DFT results

Within GGA-PBE, a neutral Li interstitial defect in MgH$_{4}$O$_{2}$Cl$_{2}$ in C2/m, no. 12 (36-atom cell, chemical potentials of the pure elements) is found to have a formation energy of 1.20 eV.

Within r²SCAN, a neutral La vacancy in LaB5C in P4mm (56-atom cell, from the pure elements) is found to have a formation energy of 1.88 eV.

Within PW91, a neutral missing Si atom (site 3 of 4) in Si$_{4}$Ge$_{3}$Sn in Pmm2, no. 25 (32-atom cell, chemical potentials of the pure elements) (remark: doubtful) is found to have a formation energy of 2.47 eV.

Within PBEsol+D3(BJ), neutral V_O (4-fold site) in InGaAl₂O₆ in R3 (40-atom cell, from the pure elements) (remark: doubtful: it includes the strain energy of another functional's geometry) is found to have a formation energy of 4.93 eV.

Within PET-MAD-S 1.6+D3(BJ) (machine-learned potential), a neutral F interstitial defect in WMoS$_{4}$ in P$\bar{6}$m2, no. 187 (24-atom cell, chemical potentials of the pure elements) is found to have a formation energy of -0.76 eV.

A neutral missing Cs atom in cesium calcium hydride in R$\bar{3}$m, no. 166 ((111) biaxial strain ε = -1% (indexed on the ordered crystal's axes), 45 atoms per cell, elemental reference states) was studied in MACE-MPA-0 (machine-learned potential), where its formation energy equals 2.30 eV.

A neutral missing Te atom in zinc telluride in F$\bar{4}$3m, no. 216 (32-atom simulation cell, Zn-rich chemical potentials) was studied in revPBE (remark: doubtful: it includes the strain energy of another functional's geometry), where its formation energy equals 2.06 eV.

A neutral missing N atom (next to 3 Al and 3 Sc) in ScInAl$_{2}$N$_{4}$ in R3m, no. 160 (32-atom cell, chemical potentials of the pure elements) was studied in GGA-PBE, where its formation energy equals 3.97 eV.